First-principles data

Q: What does r²SCAN give for GeCSi$_{10}$ (Cm, monoclinic) (remark: doubtful: the cell and its end members may not have kept one structure)?
A: The energy of mixing ΔE$_{mix}$ (reference states: GeSi$_{5}$ and CSi$_{5}$, both in space group C2/m) is -79.81 meV per atom.